First-principles data

Ru(acac)2(CO)2 adsorbed on Al-terminated RuAl(100) (acac: acetylacetonate) was studied in RPBE//rev-vdW-DF2 (remark: the same calculation in rev-vdW-DF2 missed its lab check), where its chemisorption or physisorption energy (negative if bound) equals -2.20 eV.
Within hybrid DFT (HSE06), vacant Ga site near the interface of pseudomorphic Al0.5Ga0.5N on GaN(0001) (6.0 Å into the Al0.5Ga0.5N from interface 2, the N face, (000-1), of GaN against Al0.5Ga0.5N, at a site bonded to 4 N, Fermi level at the VBM of GaN, against α-Ga) (remark: one site in one model; the defect moves or rebonds away from this site; not converged with the cell's size; a hybrid's energy for a metal is a doubtful reference; not checked against measurements) is found to have a defect formation energy in charge state +4 of 6.52 eV.
Within PBEsol on r2SCAN geometries, In migration by the vacancy mechanism in ScAl (space group Pm-3m) (starting from In on Sc's site and a vacancy of Sc, whose lowest pair has In moved to Al's site) (remark: the same calculation in r2SCAN missed its lab check; the whole cell distorts, so it may depend on the cell's size; an upper bound) is found to have an activation energy of diffusion at a fixed vacancy concentration of 1.42 eV.
The V_O-V_O associate in rhombohedral perovskite LAO (charge +2, atom: Al with 5 O at 1.80 to 1.87 Å, 2.0 Å from the defect) was studied in r2SCAN ΔSCF (remark: such values missed their lab check, which had only other elements), where its ΔBE(Al 2p) vs. defect-free bulk equals 0.07 eV, its initial-state Al 2p binding-energy shift with respect to the pristine crystal equals 0.30 eV and its final-state contribution to the Al 2p core-level shift relative to the perfect crystal equals -0.23 eV.
Within rev-vdW-DF2, the band of the antisymmetric C-H stretch of CH3 bonded to N (2 modes per cell) at the reacting site before the step NMe2* → NMe* + CH3* (earlier: NMe2 is adsorbed alone) on pristine Ru(0001) slab (1.0 nm² cell) (remark: such values missed their lab check in r2SCAN+rVV10) is found to have an intensity-weighted harmonic frequency ΣI_iω_i/ΣI_i of 2950 cm-1.
Within r2SCAN-D4/SMD//B3LYP-D4, the aqueous reaction Si(NH2)2(OH)-N(SiH3)2 + HF + HCl (Si–N cleavage, silicon nitride cluster model) (3 further explicit waters, etchant at 1 mol/L, its parts already together, associative path) (remark: this method missed its lab check; in ωB97M-V/SMD it lies below a neighboring minimum, so is no barrier from that side) is found to have a relative free energy of the second transition structure (H transfer) at 25 °C, with the sum of the isolated reactants set to zero of -50.6 kJ/mol and a free energy of the H-transfer transition state TS4 relative to the isolated reactants at 25 °C of -79.7 kJ/mol.
Within RPBE, a single Rh adatom on bare β-Mo2N(001) (remark: the same calculation in r2SCAN+rVV10 missed its lab check on barriers) is found to have a lowest-barrier direction's hop activation energy of 1.085 eV and a second-lowest directional hopping barrier for surface diffusion of 1.117 eV.
Within HSE06 on r2SCAN geometries, an O atom (bonded to 2 Ga and 1 Zn; 2.61 Å from the defect) at an O vacancy holding one H (charge +1; as H on metal; the missing O was bonded to 1 Ga and 3 Zn; nearest metals Zn at 2.0 Å, Zn at 2.0 Å, Ga at 2.1 Å, Zn at 2.1 Å and Ga at 3.2 Å) in gallium zinc oxide (amorphous, 1 Ga per 1 Zn) (remark: such values missed their lab check; a learned potential made the glass) is found to have a ¹⁷O quadrupolar coupling constant C_Q of 5.83 MHz.